tetragonal NiCo2Al (space group No. 123) / HISS (remark: doubtful: it relaxed to a cell whose proportions differ from the given one's by over 8%) / density of states within about 0.4 eV of the Fermi energy: 0.210 states/eV per atom / spin polarisation near the Fermi level: -4.20 % / maximum local spin moment: 1.827 μ_B
hexagonal Al3RuMo2 (space group No. 194), cell parameters taken from Nb2RuAl3 / revTPSS / density of states within about 0.4 eV of the Fermi energy: 0.571 states/eV per atom